Simulation summary

compound & system & functional & remark & result \\
\hline
amorphous In-Zn oxide (In:Zn = 1:2) & Zn atom (bonded to 4 O at 1.96 to 2.03 Å), defect-free, quenched sample 5 & HSE06 on r²SCAN geometries & such values missed their lab check; a learned potential made the glass & ⁶⁷Zn C_Q 21.2 MHz \\
amorphous Ga-Zn oxide (Ga:Zn = 1:2) & Zn atom (bonded to 4 O at 1.93 to 2.09 Å), defect-free, quenched sample 6 & r²SCAN & such values missed their lab check; a learned potential made the glass; the sign means little, as η is near 1 & ⁶⁷Zn C_Q 15.7 MHz; electric field gradient asymmetry parameter 1 \\
a-InZnO (In:Zn = 2:1) & Zn atom (bonded to 4 O; 3.53 Å from the defect) at an O vacancy holding one H (charge +1; as H on metal; the missing O was bonded to 4 In; nearest metals In at 1.9 Å, In at 2.4 Å, In at 2.4 Å, In at 2.8 Å and Zn at 3.5 Å) & r²SCAN & such values missed their lab check; a learned potential made the glass & ⁶⁷Zn C_Q 9.3 MHz; electric field gradient asymmetry parameter 0.74 \\
a-GaZnO (Ga:Zn = 2:1) & Zn atom (bonded to 4 O; 2.54 Å from the defect) at interstitial H (charge +1; as a hydroxyl; nearest metals Ga at 2.4 Å, Zn at 2.5 Å, Zn at 2.6 Å, Ga at 2.7 Å and Ga at 3.0 Å) & HSE06 on r²SCAN geometries & such values missed their lab check; a learned potential made the glass; includes a lasting rearrangement of the glass & ⁶⁷Zn C_Q 22.2 MHz \\